crystal; symmetry; case; functional; calculated Eg [eV]
SnGe3Se3Te; R3m; (11-20) surface, 6.1 Å film; hybrid DFT (HSE06); 1.1